First-principles data

hydroxylated m-HfO₂(1̄11) with terminal and bridging OH coverages of 2.3 and 2.3 nm⁻², surface O atom (bonded to O and 3 Hf; 1.4 Å below the adsorbate-free surface's top heavy atom) beside reacted F2 (split into 2 × F (on Hf)), coverage 0.76 per nm² by r2SCAN+rVV10 (remark: other products may be lower) => O–O bond length 1.47 Å, min. O-Hf bond distance 2.24 Å, longest O–Hf bond length 2.31 Å
alpha-quartz SiO2 (P3221), Zr on Si's site next to interstitial O, charge 0, C1 symmetry by PBEsol at r2SCAN's lattice => O–O bond length at the defect 1.536 Å
monoclinic InGaZnO₄ (indium gallium zinc oxide) (P2/m), nearest-neighbor Oᵢ–Oᵢ pair, Ga and Zn ordered in rows, charge -2, C1 symmetry by r²SCAN (remark: the structure may be metastable in r2SCAN; may depend on the cell's size and k-points) => O–O bond length at the defect 1.499 Å, average interatomic distance between the defect's O nearest to Ga and its 2 neighbouring Ga atoms 1.844 Å, net spin magnetic moment 0 μ_B
alpha-aluminum(III) oxide, nearest-neighbor Oᵢ–Oᵢ pair, charge 0, C2 symmetry by r²SCAN (remark: the structure may be metastable in r2SCAN) => bond length O-O (the 2nd shortest at the defect) 1.370 Å, minimum O-O bond distance at the defect site 1.370 Å, net spin magnetic moment 0 μ_B